First-principles data

Crystal  System  Functional  Remark  Thermodynamically stable charge state for all Fermi levels in the In0.5Ga0.5As gap [e]
vacancy on an O site with F incorporated, near the interface of Al2O3 on In0.5Ga0.5As(001) with As termination  2.8 Å into amorphous Al2O3 from interface 1, the upper As-terminated In0.5Ga0.5As(001) face against Al2O3  HISS  one site in one model; shallow levels aren't counted  1